{"compound": "KSrZrNbO6", "space_group": "F-43m", "method": "r2SCAN meta-GGA", "mass per unit volume [g/cm3]": 4.984, "average distance from each atom to its closest neighbor [Å]": 2.177, "a [Å]": 8.154, "mean distance d_avg of the 12 nearest atoms from the K site [Å]": 2.883}
{"compound": "FeCo2Mn", "space_group": "C2/m", "method": "DFT (PBEsol)", "mass per unit volume [g/cm3]": 8.690, "average distance from each atom to its closest neighbor [Å]": 2.414, "a [Å]": 4.866, "unit cell dimension b [Å]": 7.901, "lattice constant c [Å]": 2.424, "lattice parameter β (conventional cell) [°]": 110.3}
{"compound": "SbVAs2Cl2", "space_group": "P3m1", "method": "PBE+D3(BJ)", "mass per unit volume [g/cm3]": 5.253, "average distance from each atom to its closest neighbor [Å]": 2.672, "a [Å]": 3.290, "lattice constant c [Å]": 13.27, "mean distance d_avg of the 6 nearest atoms from the V site [Å]": 2.466}
{"compound": "LiMnOS", "space_group": "P3m1", "method": "DFT (PBEsol)", "mass per unit volume [g/cm3]": 4.139, "average distance from each atom to its closest neighbor [Å]": 2.116, "a [Å]": 2.982, "lattice constant c [Å]": 5.729, "mean distance d_avg of the 7 nearest atoms from the Mn site [Å]": 2.174}
{"compound": "Ga4SeTe5", "space_group": "R-3m", "method": "rev-vdW-DF2", "mass per unit volume [g/cm3]": 6.392, "average distance from each atom to its closest neighbor [Å]": 2.784, "a [Å]": 4.053, "lattice constant c [Å]": 54.56, "mean distance d_avg of the 6 nearest atoms from the Ga site [Å]": 2.837}
{"compound": "Hf3SiO8", "space_group": "Cmmm", "method": "DFT (PBEsol)", "mass per unit volume [g/cm3]": 8.589, "average distance from each atom to its closest neighbor [Å]": 1.916, "a [Å]": 6.576, "unit cell dimension b [Å]": 6.591, "lattice constant c [Å]": 6.169, "mean distance d_avg of the 6 nearest atoms from the Hf site [Å]": 2.069}
{"compound": "Sn3C2Ge", "space_group": "Pm", "method": "DFT (PBE)", "mass per unit volume [g/cm3]": 6.149, "average distance from each atom to its closest neighbor [Å]": 2.287, "a [Å]": 6.802, "unit cell dimension b [Å]": 3.812, "lattice constant c [Å]": 9.433, "lattice parameter β (conventional cell) [°]": 90.22}
{"compound": "Co2Cu3Al3", "space_group": "P-6m2", "method": "DFT (PBE)", "mass per unit volume [g/cm3]": 6.122, "average distance from each atom to its closest neighbor [Å]": 2.381, "a [Å]": 4.051, "lattice constant c [Å]": 7.434, "mean distance d_avg of the 11 nearest atoms from the Co site [Å]": 2.534}
{"compound": "AlBN2", "space_group": "R3m", "method": "DFT (PBEsol)", "mass per unit volume [g/cm3]": 3.322, "average distance from each atom to its closest neighbor [Å]": 1.642, "a [Å]": 2.849, "lattice constant c [Å]": 14.04, "mean distance d_avg of the 4 nearest atoms from the Al site [Å]": 1.828}
{"compound": "Y2Al3BN6", "space_group": "P3m1", "method": "DFT (PBE)", "mass per unit volume [g/cm3]": 3.980, "average distance from each atom to its closest neighbor [Å]": 1.892, "a [Å]": 3.263, "lattice constant c [Å]": 15.99, "mean distance d_avg of the 4 nearest atoms from the Y site [Å]": 2.175}
{"compound": "simple cubic germanium", "space_group": "Pm-3m", "method": "DFT (PBE)", "mass per unit volume [g/cm3]": 6.056, "average distance from each atom to its closest neighbor [Å]": 2.710, "a [Å]": 2.711, "mean distance d_avg of the 3 nearest atoms from the Ge site [Å]": 2.710, "measured": "Ge (fcc, Fd-3m): density 5.32 g/cm³ (293 K)"}
{"compound": "Cs2MnCoI6", "space_group": "P-3m1", "method": "DFT (PBE)", "mass per unit volume [g/cm3]": 4.629, "average distance from each atom to its closest neighbor [Å]": 3.089, "a [Å]": 8.293, "lattice constant c [Å]": 6.873, "mean distance d_avg of the 6 nearest atoms from the Co site [Å]": 2.817}
{"compound": "Zn2TiSnO6", "space_group": "R3", "method": "DFT (PBEsol)", "mass per unit volume [g/cm3]": 6.002, "average distance from each atom to its closest neighbor [Å]": 1.961, "a [Å]": 5.199, "lattice constant c [Å]": 13.95, "mean distance d_avg of the 6 nearest atoms from the Zn site [Å]": 2.141}
{"compound": "wurtzite CdTe", "space_group": "P63mc", "method": "DFT (PBE)", "mass per unit volume [g/cm3]": 5.493, "average distance from each atom to its closest neighbor [Å]": 2.866, "a [Å]": 4.675, "lattice constant c [Å]": 7.666, "mean distance d_avg of the 4 nearest atoms from the Te site [Å]": 2.867, "measured": "density 5.9 g/cm³ (wurtzite, 300 K), a = 4.57, c = 7.47 Å (wurtzite, 298 K)"}
{"compound": "Ga5AlP6", "space_group": "R3", "method": "DFT (PBE)", "mass per unit volume [g/cm3]": 3.722, "average distance from each atom to its closest neighbor [Å]": 2.381, "a [Å]": 6.725, "lattice constant c [Å]": 19.18, "mean distance d_avg of the 4 nearest atoms from the P site [Å]": 2.384}
{"compound": "ZnIn2S4", "space_group": "Fmm2", "method": "r2SCAN meta-GGA", "mass per unit volume [g/cm3]": 4.138, "average distance from each atom to its closest neighbor [Å]": 2.380, "measured": "ZnIn2S4 ((III)a layered polytype, R3m): density 4.42 g/cm³"}
{"compound": "Mn2PCl", "space_group": "R-3m", "method": "DFT (PBEsol)", "remark": "not the ground state", "mass per unit volume [g/cm3]": 4.700, "average distance from each atom to its closest neighbor [Å]": 2.394, "a [Å]": 3.578, "lattice constant c [Å]": 16.85, "mean distance d_avg of the 6 nearest atoms from the Cl site [Å]": 2.810}
{"compound": "Ti2S", "space_group": "P-3m1", "method": "DFT (PBEsol)", "mass per unit volume [g/cm3]": 4.510, "average distance from each atom to its closest neighbor [Å]": 2.380, "a [Å]": 3.268, "lattice constant c [Å]": 5.087, "mean distance d_avg of the 6 nearest atoms from the S site [Å]": 2.380, "measured": "Ti2S (Pnnm): density 4.8 g/cm³"}
{"compound": "Ta2Nb4Se15", "space_group": "Cm", "method": "r2SCAN meta-GGA", "mass per unit volume [g/cm3]": 5.640, "average distance from each atom to its closest neighbor [Å]": 2.520, "a [Å]": 16.17, "unit cell dimension b [Å]": 9.020, "lattice constant c [Å]": 8.981, "lattice parameter β (conventional cell) [°]": 120.5}
{"compound": "MnFePt6", "space_group": "Fm-3m", "method": "DFT (PBEsol)", "mass per unit volume [g/cm3]": 18.36, "average distance from each atom to its closest neighbor [Å]": 2.736, "a [Å]": 7.739, "mean distance d_avg of the 12 nearest atoms from the Pt site [Å]": 2.736}
{"compound": "La3Ni2", "space_group": "R-3", "method": "r2SCAN meta-GGA", "mass per unit volume [g/cm3]": 6.995, "average distance from each atom to its closest neighbor [Å]": 2.828, "a [Å]": 8.876, "lattice constant c [Å]": 16.72, "mean distance d_avg of the 9 nearest atoms from the Ni site [Å]": 3.020}
{"compound": "WTi2ReS8", "space_group": "P3m1", "method": "PBE+D3(BJ)", "mass per unit volume [g/cm3]": 5.643, "average distance from each atom to its closest neighbor [Å]": 2.406, "a [Å]": 3.235, "lattice constant c [Å]": 23.45, "mean distance d_avg of the 6 nearest atoms from the Ti site [Å]": 2.409}
{"compound": "rock salt indium mononitride", "system": "+1.6% biaxial strain in the (001) plane", "method": "DFT (PBEsol)", "mass per unit volume [g/cm3]": 8.410, "average distance from each atom to its closest neighbor [Å]": 2.289, "distance from indium to the closest atom in its first coordination shell [Å]": 2.289, "longest center-to-vertex distance in the In coordination polyhedron [Å]": 2.357, "lattice strain Δd/d_0 of the (001) planes [%]": -1.353, "measured": "unstrained InN (hexagonal, P63mc): density 6.88 g/cm³ (298 K)"}
{"compound": "CdO", "space_group": "Fm-3m", "method": "DFT (PBE)", "mass per unit volume [g/cm3]": 7.900, "average distance from each atom to its closest neighbor [Å]": 2.381, "a [Å]": 4.762, "mean distance d_avg of the 6 nearest atoms from the Cd site [Å]": 2.381, "measured": "density 8150 kg/m³ (cubic, 298 K), a = 4.72 Å (rock salt, X-ray diffraction)"}
{"compound": "TaW3Si8", "space_group": "Cmmm", "method": "DFT (PBEsol)", "mass per unit volume [g/cm3]": 9.726, "average distance from each atom to its closest neighbor [Å]": 2.616, "a [Å]": 4.553, "unit cell dimension b [Å]": 7.895, "lattice constant c [Å]": 9.092, "mean distance d_avg of the 10 nearest atoms from the Ta site [Å]": 2.631}
{"compound": "GeTiO3", "space_group": "Pm-3m", "method": "DFT (PBE)", "mass per unit volume [g/cm3]": 4.789, "average distance from each atom to its closest neighbor [Å]": 2.101, "a [Å]": 3.880, "mean distance d_avg of the 12 nearest atoms from the Ge site [Å]": 2.744}
{"compound": "Bi3As5", "space_group": "R3m", "method": "DFT (PBEsol)", "mass per unit volume [g/cm3]": 7.929, "average distance from each atom to its closest neighbor [Å]": 2.670, "a [Å]": 8.200, "lattice constant c [Å]": 10.80, "mean first-shell distance ⟨R⟩ for the As site [Å]": 2.942}
{"compound": "Ba3MgSn4O12", "space_group": "Pmm2", "method": "DFT (PBEsol)", "mass per unit volume [g/cm3]": 6.573, "average distance from each atom to its closest neighbor [Å]": 2.143, "a [Å]": 5.783, "unit cell dimension b [Å]": 8.144, "lattice constant c [Å]": 5.918, "mean distance d_avg of the 12 nearest atoms from the Mg site [Å]": 2.810}
{"compound": "Mg3HfSn2O9", "space_group": "P4/mmm", "method": "DFT (PBEsol)", "mass per unit volume [g/cm3]": 5.453, "average distance from each atom to its closest neighbor [Å]": 2.159, "a [Å]": 4.013, "lattice constant c [Å]": 11.97, "mean distance d_avg of the 12 nearest atoms from the Mg site [Å]": 2.832}
{"compound": "Al4C2Sn", "space_group": "R3m", "method": "DFT (PBE)", "mass per unit volume [g/cm3]": 3.782, "average distance from each atom to its closest neighbor [Å]": 2.164, "a [Å]": 3.267, "lattice constant c [Å]": 35.73, "mean distance d_avg of the 4 nearest atoms from the Sn site [Å]": 3.144}
{"compound": "monostrontium ruthenate", "space_group": "I4/mcm", "system": "at 5 GPa", "method": "DFT (PBEsol)", "mass per unit volume [g/cm3]": 6.788, "average distance from each atom to its closest neighbor [Å]": 2.066, "shortest distance between ruthenium and a neighbouring atom [Å]": 1.955, "measured": "SrRuO3 (orthorhombic perovskite, Pnma) at ambient pressure: density 6518 kg/m³"}
{"compound": "Ti3Hf2W3Si8", "space_group": "Pmm2", "method": "DFT (PBE)", "mass per unit volume [g/cm3]": 8.449, "average distance from each atom to its closest neighbor [Å]": 2.613, "a [Å]": 3.060, "unit cell dimension b [Å]": 8.105, "lattice constant c [Å]": 10.12, "mean distance d_avg of the 12 nearest atoms from the W site [Å]": 2.802}